DFT results

With LDA on r2SCAN+rVV10 geometries, we obtain for F on the O sublattice at the 180° domain boundary on (010) in polar orthorhombic Hf$_{0.5}$Zr$_{0.5}$O$_{2}$ (Pca2_1, No. 29) (tetragonal distortion pattern retained, polar layers in registry, alternating cation planes along [001], q = +1, defect at fractional coordinates (0.25, 0.75, 0.25) of the nonpolar parent, 3-coordinate O site, 53 Å² of wall per defect) (remark: not checked against measurements; uncorrected for its images' field, which can attract the wall) a defect binding energy at the domain wall, where positive values favor binding of 0.007 eV and a defect energy offset between the two domains, magnitude of 0.012 eV.